First-principles data

Within WC, Au5 Nb1 (Cmmm) is found to have a calculated band gap of 0.00 eV.
Within DFT (r2SCAN), Al2 Ga3 P2 Sb3 (R3m) (sheared by +6.75% between the [112̄0] and [11̄00] axes) is found to have a calculated band gap of 0.00 eV.
Cr1 Mo2 W1 (F4̄3m) ((001) in-plane biaxial strain of -2.25%) was studied in DFT (LDA), where its calculated band gap equals 0.00 eV.
Sc3 Sn1 (P6₃/mmc) (in the unit cell of Ti₃Sn) was studied in vdW-DF3-opt1, where its calculated band gap equals 0.00 eV.
Al2 Nb1 Ta1 V2 (Imm2) was studied in hybrid DFT (HSE06), where its calculated band gap equals 0.00 eV.
Ge5 S1 Se3 Te1 (R3m) ((0001) in-plane biaxial strain of -1%) was studied in HSEsol, where its calculated band gap equals 0.31 eV.
Within hybrid DFT (HSE06), Bi3 K3 S1 Se3 Te2 (Cm) is found to have a calculated band gap of 1.67 eV.
Cd2 Cl6 Mn1 (P3̄1m) was studied in hybrid DFT (HSE06), where its calculated band gap equals 4.33 eV.
Ti2Ag (I4/mmm) (-1.5% uniaxial strain along [001]) was studied in PBEsol+DMFT, where its calculated band gap equals 0.00 eV.
samarium oxybromide (SmOBr) (P4/nmm) was studied in GAM, where its calculated band gap equals 0.00 eV.
Al1 Ga1 S2 Se1 (Cm) (+2.4% axial strain in the [010] direction) was studied in DD-PBE0, where its calculated band gap equals 3.05 eV.
Within r²SCANh, In2 O6 Ti1 Zn1 (R3) (-4.5% [0001] uniaxial strain, lateral dimensions fixed) is found to have a calculated band gap of 3.79 eV.
Within M05, Au1 Sb1 Se2 (R3̄m) is found to have a calculated band gap of 1.65 eV.
WMo2Se2Te4 (P3m1) was studied in rVV10, where its calculated band gap equals 0.55 eV.
Within hybrid DFT (HSE06), Cu1 Ga1 Lu1 (P6₃/mmc) is found to have a calculated band gap of 0.00 eV.
palladium (Pd) (Fm3̄m) ((110) in-plane biaxial strain of -1.6%) was studied in WC, where its calculated band gap equals 0.00 eV. Measurements on unstrained Pd (Fm-3m) find a band gap of 0 eV (a metal, no gap).